Q: What does r²SCAN+rVV10 give for the (111) surface of rock-salt SnTe (Fm-3m) (ending in half a plane of Te over Sn)?
A: The surface energy γ is 0.48 J/m^2.

Task: estimate the r²SCAN result for Ti₂NbP (130) (No. 63) (outermost layer P, subsurface Nb).
Answer: mean of the two principal surface stresses (tension positive) 2.9 N/m

Q: What does r²SCAN give for a disordered solid solution of Ti₅SeTe₃ (No. 87)?
A: The cell volume per atom is 22.3 Å³ per atom.

Task: estimate the r²SCAN result for K₂Cu₃(SeO₃)₄ (01-1) (No. 2) (outermost layer O, subsurface Se, from the bulk band edges).
Answer: E_vac − E_VBM 5.68 eV

Q: What does r²SCAN give for the (110) surface of Nd2AlGe6 (C2/m) (ending in 2 Ge over Ge)?
A: The work function is 4.12 eV.

Q: What does HSE give for Li on Zn's site in AgZnInTe3 (Cm)?
A: The ε(0/-) − Ev is 0.03 eV and the Ec − ε(0/-) is 0.99 eV.

Task: estimate the r²SCAN+rVV10 result for SrSe₂F₁₀ (100) (No. 15) (outermost layer F, subsurface F and Se, from the bulk band edges).
Answer: EA 3.13 eV

Task: estimate the HSE result for the (110) surface of BaAs2O6 (C2/c) (ending in O over Ba, from the bulk band edges).
Answer: E_vac − E_VBM 7.31 eV